A neutral molybdenum vacancy (next to 4 Ag, 4 Ir, 1 Mo and 3 W) in monoclinic W$_4$Mo$_2$Ir$_3$Ag$_3$ (Pm) (24-atom cell, from the pure elements) was studied in vdW-DF (remark: doubtful: it includes the strain energy of another functional's geometry), where its defect formation energy equals 1.2 eV.
Within DFT (PBEsol), a magnesium substitutional on silicon (site 1 of 6) in trigonal ordered Si$_{0.5}$Sn$_{0.5}$ (P3m1) (16.7% Mg) is found to have a density of electronic states g(E) within roughly 0.4 eV on either side of the Fermi level of 0.234 states/eV per atom.
Cl substituting for S (site 2 of 3) in TaWS3Se (P3m1) (1 in 12) was studied in rev-vdW-DF2, where its density of electronic states g(E) within roughly 0.4 eV on either side of the Fermi level equals 0.351 states/eV per atom.
The (100) surface of GeHfO4 (Cmmm) (6.6 Å film) was studied in HSE06@PBE, where its VBM depth below vacuum equals 9.3 eV.
A sheet of In3TeSeS (Cm) (1 layer) was studied in r2SCAN+D3(BJ)-ATM (remark: doubtful), where its VBM depth below vacuum equals 6.0 eV.
C54 titanium digermanide (001) (Fddd) (6.5 Å film) was studied in PET-OMat-S (machine-learned potential), where its surface energy γ equals 1.4 J/m^2.
monoclinic Mg$_2$HfGeO$_6$ (Cm) was studied in DFT (PBEsol), where its average nearest-neighbor distance for germanium atoms equals 1.793 Å and its average nearest-neighbor distance for hafnium atoms equals 1.899 Å.
A sheet of PtS2 (P-3m1) (2 layers) was studied in PBE+D3(BJ), where its mean nearest-neighbour distance equals 2.392 Å, its thickness d from the bottommost to the topmost atom equals 7.256 Å and its average interlayer distance d equals 4.786 Å.